A neutral Ga-on-In antisite (site 1 of 2) in Sc2In2GaN5 (space group R3m) (30-atom cell) was studied in HSE, where its calculated maximum bandgap in the neighbourhood of the Fermi energy equals 2.878 eV and its calculated energy gap between occupied and unoccupied states equals 2.878 eV.